First-principles data

Task: estimate the r2SCAN + spin-orbit coupling result for double half-Heusler InNi2Ti2Sb (remark: The undoped crystal's own electrons and holes change the coefficient by 10 μV/K or more up to 10¹⁹ per cm³ at 600 K and up to 10²⁰ at 900 K, and the second set's often at heavier doping and lower temperature too. Those values, of which some even have their sign reversed, hang on the gap, and on giving electrons and holes the same relaxation time. HSE06 gives these bands a gap of 0.60 eV).
Answer: intrinsic σ/τ along the a axis at 300 K 0.00023 ×10¹⁸ per Ω m s, intrinsic σ/τ along the a axis at 600 K 0.11 ×10¹⁸ per Ω m s, intrinsic σ/τ along the a axis at 900 K 1.0 ×10¹⁸ per Ω m s, undoped electrical conductivity over relaxation time along the c axis at 300 K 0.00024 ×10¹⁸ per Ω m s, undoped electrical conductivity over relaxation time along the c axis at 600 K 0.11 ×10¹⁸ per Ω m s and undoped electrical conductivity over relaxation time along the c axis at 900 K 1.0 ×10¹⁸ per Ω m s

Q: What does r2SCAN + spin-orbit coupling give for PdNa2H2 (I4/mmm) (remark: The undoped crystal's own electrons and holes change the coefficient by 10 μV/K or more up to 10²⁰ per cm³ at 300 K, up to 10²¹ at 600 K and up to 10²¹ at 900 K, and the second set's often at heavier doping and lower temperature too. Those values, of which some even have their sign reversed, hang on the overlap, and on giving electrons and holes the same relaxation time. r2SCAN can close a real gap. HSE06 gives these bands no gap)?
A: The intrinsic σ/τ along the a axis at 300 K is 90 ×10¹⁸ per Ω m s, the intrinsic σ/τ along the a axis at 600 K is 92 ×10¹⁸ per Ω m s, the intrinsic σ/τ along the a axis at 900 K is 97 ×10¹⁸ per Ω m s, the undoped electrical conductivity over relaxation time along the c axis at 300 K is 6.3 ×10¹⁸ per Ω m s, the undoped electrical conductivity over relaxation time along the c axis at 600 K is 6.2 ×10¹⁸ per Ω m s and the undoped electrical conductivity over relaxation time along the c axis at 900 K is 6.3 ×10¹⁸ per Ω m s.